Simulation summary

crystal  space group  functional  calculated band gap [eV]
Ge5 N8 Si1  I-4, tetragonal  PBE0  4.39